compound & space group & case & functional & remark & result \\
\hline
ScAs3S6 & P21/m & Si substituting for As (site 3 of 3), 1 in 12 & r²SCAN+D3(BJ) & - & total spin moment per cell 1 μ_B; highest spin moment of any atom 0.203 μ_B \\
RhCo & I41/amd & (110) surface, 5.1 Å film & PBEsol & - & surface formation energy 2.74 J/m² \\
Ca6PdAu5 & Cmmm & (010) surface, 15.1 Å film & HSE06 & - & DOS within ~0.2 eV of E$_F$ 0.496 states/eV per atom \\
Ba3Pd2Ga2 & Immm & (100) surface, 10.9 Å film & r²SCAN+SOC & doubtful: it includes the strain energy of another functional's geometry & surface formation energy 0.61 J/m² \\
Co2Ni3Ru3Ge2Si6 & P1 & - & MACE-MPA-0 (machine-learned potential) & - & mixing energy relative to CoNi$_3$GeSi$_3$ and CoRu$_3$GeSi$_3$ in the R3 structure -5.047 meV per atom \\
tetragonal Sr$_4$CaCdN$_2$Bi$_2$ & P4/mmm & - & SevenNet-l3i5 (machine-learned potential) & - & single-crystal elastic constant C44 27.41 GPa; Voigt-Reuss-Hill Poisson ratio ν$_{VRH}$ 0.269; longitudinal wave speed c$_L$ in a polycrystal 3.673 km s⁻¹; v$_t$ (polycrystal) 2.065 km s⁻¹; Debye temperature from elastic constants 227.8 K \\
Ti4N5 & I4/m & - & HSE06 & - & DOS within ~0.2 eV of E$_F$ 0.181 states/eV per atom \\
orthorhombic ZrCo$_3$Ni$_3$Si$_6$ & Cmm2 & - & MACE-MPA-0 (machine-learned potential) & - & average volume per atom 12.1 A^3/atom \\
tetragonal LuFe$_4$Ge$_2$(100) & P4$_2$/mnm & slab thickness = 7.0 Å & HSE06 & - & DOS within ~0.2 eV of E$_F$ 0.393 states/eV per atom; spin polarisation near the Fermi level 13.26 %; highest spin moment of any atom 3.034 μ_B \\
tetragonal Ir$_2$CoNi & I4/mmm & zinc on the nickel site, on 1 of 8 sublattice sites & PBEsol+DMFT & - & maximum dynamically screened moment of a d shell in the paramagnetic state 0.490 μ_B; maximum instantaneous local moment of a d shell 1.565 μ_B \\
tetragonal Ta$_3$V$_4$Sn & P4/mmm & neutral vanadium-on-tantalum antisite (site 1 of 3), 32-site supercell & PBEsol & - & DOS within ~0.4 eV of E$_F$ 1.158 states/eV per atom \\
tetragonal Fe$_2$NiGa & I4/mmm & silicon on the gallium site, on 1 of 9 sublattice sites & PET-OMat-S (machine-learned potential) & - & energy of substitution -0.58 eV \\